Simulation summary

CeCo4B4-type B4ErRh4 by DFT-PBE => formation energy -0.59 eV per atom
Ac3Fe4LaO12 (#6) by r2SCAN+U => density 8.15 g/cm³, energy above competing phases 3 meV/atom